DFT results

Formula  System  Functional  Remark  Segregation energy from interstitial solution in bulk copper (negative when the solute is bound) [eV]
fcc Cu Σ3(112)[1-10] symmetrical tilt grain boundary with B solute  substituting on the most compressed Cu site, one solute atom per 0.63 nm²  DFT-r2SCAN  this method missed its lab check  -0.60